Calculated properties

formula & symmetry & system & functional & remark & result \\
\hline
tungsten(VI) oxide & P21/c & Ni interstitial defect & G0W0 from r²SCAN + r²SCAN relaxation energies & a lower state may be missing; less sure for a partly filled d or f shell; the host's gap is unsure; not converged with the cell's size; not checked against measurements & (+3/+4) thermodynamic transition level above the valence band edge 0.63 eV \\
monoclinic zirconium dioxide & P21/c & Cu replacing Zr, total spin moment of 1 μB in the -2 charge state and 0 μB in the -3 charge state & DFT (r2SCAN) & this method missed its lab check & (-3/-2) thermodynamic transition level above the valence band edge 3.31 eV; (-3/-2) thermodynamic transition level below the conduction band edge 0.84 eV \\
molybdenite (molybdenum disulphide) & P63/mmc & S vacancy, total spin moment of 0 μB in the 0 charge state and 1 μB in the -1 charge state & DD-r²SCAN & may be a broken-symmetry spin state & (-1/0) thermodynamic transition level above the valence band edge 0.75 eV; (-1/0) thermodynamic transition level below the conduction band edge 0.62 eV \\
BN & F-43m & Cr on B's site, net spin 2 μB at charge +1 and 3 μB at charge 0 & hybrid DFT (HSE06) & - & (0/+1) thermodynamic transition level above the valence band edge 2.78 eV; (0/+1) thermodynamic transition level below the conduction band edge 3.01 eV \\
wurtzite AlN & P63mc & Be on Al's site next to a vacancy of N, net spin 0 μB at charge 0 and 1 μB at charge -1 & DD-r²SCAN & - & (-1/0) thermodynamic transition level above the valence band edge 5.61 eV; (-1/0) thermodynamic transition level below the conduction band edge 1.04 eV \\
monoclinic HfO2 & P21/c & interstitial Fe, net spin 3 μB at charge +1 and 2 μB at charge 0 & HISS & this method missed its lab check & (0/+1) thermodynamic transition level above the valence band edge 5.60 eV; (0/+1) thermodynamic transition level below the conduction band edge 0.98 eV \\
ζ-niobium(V) oxide & - & B replacing Nb & r²SCAN with HSE06 band edges & the host's gap is unsure; the carriers probably lie mostly on the host's atoms & (+2/+3) thermodynamic transition level above the valence band edge 1.01 eV; (+2/+3) thermodynamic transition level below the conduction band edge 3.05 eV; (-2/+2) thermodynamic transition level above the valence band edge 1.71 eV; (-2/+2) thermodynamic transition level below the conduction band edge 2.35 eV \\
GaAlSb2 & P-4m2 & Mo on Al's site, an ordered alloy & hybrid DFT (HSE06) & spin-orbit coupling matters here, and is left out; less sure for a partly filled d or f shell & (0/+1) thermodynamic transition level above the valence band edge 0.49 eV; (0/+1) thermodynamic transition level below the conduction band edge 0.60 eV; (-1/0) thermodynamic transition level above the valence band edge 0.90 eV; (-1/0) thermodynamic transition level below the conduction band edge 0.19 eV \\
rock-salt lead(II) selenide & Fm-3m & Sn replacing Se & DD-RSH-CAM & spin-orbit coupling matters here, and is left out; a charge may not be stable; a lower state may be missing; this method missed its lab check & (-2/+4) thermodynamic transition level above the valence band edge 0.21 eV; (-2/+4) thermodynamic transition level below the conduction band edge 0.33 eV \\
silicon & - & N interstitial defect next to substitutional Ge, total spin moment of 0 μB in the +1 charge state and 1 μB in the 0 charge state & DD-r²SCAN & - & (0/+1) thermodynamic transition level above the valence band edge 0.44 eV; (0/+1) thermodynamic transition level below the conduction band edge 0.71 eV \\
zinc-blende SiGe & F-43m & vacancy of Si next to interstitial O, an ordered alloy, net spin 1 μB at charge -1 and 0 μB at charge -2 & DFT (r2SCAN) & the same atoms are lower as another defect; this method missed its lab check & (-2/-1) thermodynamic transition level above the valence band edge 0.69 eV; (-2/-1) thermodynamic transition level below the conduction band edge 0.08 eV \\
indium(III) phosphide & - & antisite In on the P sublattice, lowest-energy configuration for each charge state & hybrid DFT (HSE06) & the spin is unsure & (0/+1) thermodynamic transition level above the valence band edge 0.72 eV; pressure coefficient of the (+1/0) charge transition level with respect to the valence band edge -10 meV/GPa; pressure coefficient of the depth of the (+1/0) charge transition level below the conduction band edge 99 meV/GPa \\
HZO & Cmmm & K replacing Hf & DD-RSH-CAM & - & (0/+1) thermodynamic transition level above the valence band edge 1.74 eV; (0/+1) thermodynamic transition level below the conduction band edge 4.78 eV; (-2/0) thermodynamic transition level above the valence band edge 1.79 eV; (-2/0) thermodynamic transition level below the conduction band edge 4.73 eV; (-3/-2) thermodynamic transition level above the valence band edge 1.90 eV; (-3/-2) thermodynamic transition level below the conduction band edge 4.63 eV \\
excess Mo atom in non-crystalline TeO2 & - & averaged over cells with only the lowest-energy site of each counted & DD-PBE0 on r²SCAN geometries & not checked against measurements; a learned potential made the glass; a charge between them is left out, as it didn't stay on the guest & (0/+3) thermodynamic transition level above the valence band edge 2.20 eV \\
Al4Sb3As & P-43m & Te on Sb's site, an ordered alloy & r²SCAN+rVV10 with HSE06 band edges + a hydrogenic model with r²SCAN's band mass & spin-orbit coupling matters here, and is left out; this method missed its lab check & (0/+1) thermodynamic transition level above the valence band edge 1.40 eV; (0/+1) thermodynamic transition level below the conduction band edge 0.02 eV \\
alpha-gallium(III) oxide & - & Re replacing Ga & DD-RSH-CAM & spin-orbit coupling matters here, and is left out; less sure for a partly filled d or f shell; the host's gap may be too wide & (0/+1) thermodynamic transition level above the valence band edge 5.56 eV; (0/+1) thermodynamic transition level below the conduction band edge 0.33 eV \\